1. reaction Rh(MeCp)(chd)* → Rh(cyclo[CH2CHCHCHCHCH])(MeCp)* + H* on Rh(111) precovered with 1.3 (MeCp) per nm², 1.57 nm² cell, chd: 1,3-cyclohexadiene: harmonic transition-state theory on rev-vdW-DF2 (remark: this method missed its lab check on clean surfaces' barriers; may be too fast, as any rise to the separated fragments isn't counted) log10 of the forward rate constant in s⁻¹ (200 °C) 7.1, log10 of the forward rate constant in s⁻¹ (300 °C) 8.1, log10 of the forward rate constant in s⁻¹ (400 °C) 8.8
2. surface reaction CHC(O)CCHCO_ads → CHCC(CH)O_ads + CO_ads over Ir(100): harmonic transition-state theory on optB88-vdW//rev-vdW-DF2 (remark: the same calculation in rev-vdW-DF2 missed its lab check on barriers) log10 of the forward rate constant in s⁻¹ (200 °C) 10.5, log10 of the forward rate constant in s⁻¹ (300 °C) 10.9, log10 of the forward rate constant in s⁻¹ (400 °C) 11.2, log10 of the backward rate constant in s⁻¹ (300 °C, per site at unit coverages) 1.7